Crystal; Symmetry; Method; Result; measured
Ta6NiRu5; Immm, No. 71; DFT (r2SCAN); electronic DOS at the Fermi energy 0.80 per eV per atom; -
LaIrGa; Pnma, No. 62; DFT (r2SCAN); "ε2 at 0.5 eV excluding the intraband (Drude) term 55; ε2 at 0.75 eV excluding the intraband (Drude) term 42; ε2 at 1 eV excluding the intraband (Drude) term 41; ε2 at 1.25 eV excluding the intraband (Drude) term 34; ε2 at 1.5 eV excluding the intraband (Drude) term 27; ε2 at 2 eV excluding the intraband (Drude) term 18"; -
La3Pt4Au2; C2/m, No. 12; DFT (r2SCAN); D(EF) with spin-orbit interaction 0.46 per eV per atom; -
Ti5Mn4; P-3m1, No. 164; DFT (r2SCAN); "logarithmic volume derivative of the magnetic moment 2.80; inverse volume compressibility 79.1 GPa"; -
Sc4Co3Cu; P4/mmm, No. 123; DFT (r2SCAN); atomic volume 15.9 Å³ per atom; -
Sr6SbS4; Cmcm; r2SCAN+rVV10; electron count per formula unit in the interstitial region 0.32; -
Er2Fe3Si5; P4/mnc; DFT (r2SCAN); "highest spin magnetic moment μ_spin in any atom-centred sphere with 4f moments left out 0.80 μ_B; average spin splitting in the highest 1 eV of occupied states 0.019 eV; mean spin-splitting energy over the first 1 eV of the unoccupied bands 0.032 eV; maximum current spin polarization 18 %; altermagnetic stabilisation energy, min E_other − min EAM 0.9 meV per magnetic atom"; -
KFeGe2O6; C2/c, No. 15; r2SCAN+U; largest local spin moment inside an integration sphere 4.00 μ_B; -
lithium tantalate; P-1, No. 2; DFT (r2SCAN); "slope of Eg versus pressure 2.2 meV/GPa; calculated derivative of the band gap with respect to ln V -0.15 eV; calculated change in the smallest direct energy gap per unit volumetric strain -0.15 eV; inverse volume compressibility 67.4 GPa"; LiTaO3 (R3c): bulk modulus = 124.6 GPa (single crystal, 298 K, constant E, Reuss value from measured single-crystal elastic constants)
Y3Sc4S8; C2/m, No. 12; DFT (r2SCAN); "reflectivity for light of wavelength 450 nm 8 %; reflectivity for light of wavelength 550 nm 11 %; reflectivity for light of wavelength 633 nm 45 %; reflectivity for light of wavelength 650 nm 52 %"; -
MnRhGa2; P4/mmm, No. 123; DFT (r2SCAN); largest local spin moment inside an integration sphere 3.56 μ_B; -
C22H20F4I2N4O2; P-1, No. 2; r2SCAN+rVV10; "energy above the ground-state hull 310 meV/atom; cohesive energy 4.84 eV atom⁻¹; D_calc 2.09 g/cm3; ΔHf (incl. SOC) -0.249 eV atom⁻¹"; -